r2SCAN on HSE06 geometries predicts that a substitutional vanadium impurity at the silicon site in 4H-SiC (4H polytype, charge 0, spin 1/2, on the quasi-cubic site of Si, about Cs symmetry, nucleus: Si with 4 C at 1.88 to 1.90 Å, 3.13 Å from the atom with the most spin) (remark: the isotropic part lacks core polarization) has an isotropic ²⁹Si hyperfine coupling a of -0.81 MHz and an axial ²⁹Si hyperfine coupling b (A∥ = a + 2b) of -0.39 MHz.
GGA-PBEsol predicts that the solute Mn on the (0001) surface of Ru (P63/mmc) (unreconstructed, with the A step (close-packed, with a square microfacet), on the vicinal (01-19) surface with terraces 10.5 Å wide on average, between A and B steps in turn, one Mn per 8.1 Å of step, with Mn in place of a top-layer Ru atom at the step's foot) has a height above the unrelaxed step edge of -2.10 Å, an offset from the unrelaxed step edge towards the lower terrace of 1.55 Å and a shortest Mn-Ru distance of 2.60 Å.